r²SCAN-D4//ωB97X-D3(BJ) predicts that the gas-phase ion-pair formation e⁻ + Ta(NEt)I3 → TaI3⁻ + NEt⁺ (rearranged) + e⁻ (remark: not checked against measurements; the double hybrid and the other functionals disagree) has a thermochemical threshold energy at 0 K of 11.12 eV. r²SCAN gives a-Ga-Zn-O (Ga:Zn = 1:1) containing an H_i defect (charge -1, H coordinated by 2 Zn (1.72 Å, 1.76 Å), nearest-neighbour O of H at 2.52 Å) (remark: a learned potential made the glass; this method's wavenumbers just missed their lab check) a highest harmonic wavenumber of H of 1355 cm-1 and a Bader charge of H of -0.47 e. PBE0-D3(BJ)//ωB97X-D3(BJ) predicts that the H⁻ + Se channel in DEA to gaseous SeH (remark: not checked against measurements) has a thermochemical threshold energy at 0 K of 2.59 eV. r²SCAN predicts that an In atom (neighbours O at 2.02, 2.10, 2.18 and 2.23 Å; H at 1.88 Å; nearest metal In at 3.24 Å; 1.88 Å from the defect) at an O vacancy holding two H (charge 0; as two H on metals; the missing O was bonded to 4 In; nearest metals In at 2.1 Å, In at 2.3 Å, In at 2.3 Å, In at 2.5 Å and Zn at 3.5 Å) in amorphous InGaZnO4 with a low mass density of 5.53 g cm⁻³ (remark: such values missed their lab check, which had only other elements; a learned potential made the glass; the structure isn't a minimum in HSE06) has a quadrupole coupling C_Q of ¹¹⁵In of -291 MHz and a field-gradient asymmetry η of 0.24. r²SCAN-D4/SMD//B3LYP-D4 with 12 explicit outer waters predicts that the aqueous half-reaction [Ru(C2H3N3)(H2O)5]³⁺ + e⁻ ⇌ [Ru(C2H3N3)(H2O)5]²⁺ (ligand, in any protonation state: 1,2,4-triazole) (remark: the method's mean absolute error on like measurements is 0.30 V) has a standard reduction potential vs SHE of -0.02 V. LC-ωPBE-D3(BJ)/SMD//B3LYP-D4 predicts that the aqueous cleavage of the Ga-O bond of [Ga(OH)3-OSi(OH)3]⁻ (a cluster model of a silicate of Ga) by water (hydrolysis in pure water, 3 additional explicit water molecules) (remark: this method missed its lab check; includes the metal's uptake of water; the metal may hold too few waters; forms with a further bridge, which can be much lower, were left out) has a Gibbs energy of the reactant complex relative to the separated reactants (25 °C) of 0.4 kJ/mol, a Gibbs energy of the transition state relative to the separated reactants (Ga-O breaks, 25 °C) of 73.3 kJ/mol and a Gibbs energy of the product complex relative to the separated reactants (25 °C) of 11.3 kJ/mol. r²SCAN predicts that the point defect Nb_{Ag} in silver (remark: the same calculation in PBEsol missed its lab check) has a relaxation volume of 2.2 Å³, a slope of the formation energy with tensile biaxial strain in the (111) plane of -15 meV/% and a slope of the formation energy with tensile strain under uniaxial stress along [100] of -2 meV/%. HSE06 gives free-standing ML β-ZrNCl containing one Re_Zr point defect (remark: depends on the cell's size; a hybrid suits the metal reservoir poorly; not checked against measurements) a formation energy when neutral (from hcp Re and hcp Zr) of 7.19 eV. PBE0-D3(BJ) on r²SCAN+rVV10 geometries gives the reaction Si-O + HF → Si-F + H-O of one molecule with one Si-O bond in x = 1.5 composition of a-SiOₓ modeled by Si44O66 (for one 1.65 Å bond between the attacked Si (bound to 3 O, 1 Si) and the leaving O (bound to 2 Si, bond angle 136°), selected for a low-energy transition state) (remark: the glass is a bond-switching model) a calculated gap of the cell at Γ (before the molecule comes) of 4.65 eV, a calculated gap of the cell at Γ (with the molecule beside it, before it reacts) of 4.64 eV and a calculated gap of the cell at Γ (in the product) of 4.66 eV. HSE06 on r²SCAN+rVV10 geometries predicts that polar orthorhombic (Pca21) Hf0.5Zr0.5O2 with Ga on 6.25% of the cation sites and F on 3.12% of the anion sites (stress-free, one quasi-random Hf15Zr15Ga2O62F2 cell, lowest unconstrained path found for polarization reversal in 32 formula units) has a calculated band gap (at the transition state) of 5.80 eV. ωB97M-V/SMD//B3LYP-D4 with no outer waters predicts that aqueous [Ga(C6H4NO2)(H2O)4]²⁺ (octahedral, singlet, ligand bound by 1 carboxyl O and 1 ring N; ligand, in any protonation state: picolinate) has a Wiberg bond order from Ga to the ligand's carboxyl O of 0.47, a Wiberg bond order from Ga to the ligand's ring N of 0.44, a lowest Wiberg bond order from Ga to water of 0.37 and a highest Wiberg bond order from Ga to water of 0.40. PBE0-D3(BJ) on r²SCAN+rVV10 geometries predicts that the reaction Y-O + H2O → Y-OH + H-O of one molecule with one Y-O bond in vitreous Y2Si2O7 (reaction at one typical 2.37 Å bond, where the attacked Y has 7 O ligands and the departing O binds 1 Si and 2 Y at 87° and 129° to that bond) (remark: a learned potential made the glass) has a calculated gap of the cell at Γ (before the molecule comes) of 6.63 eV and a calculated gap of the cell at Γ (with the molecule beside it, before it reacts) of 6.70 eV.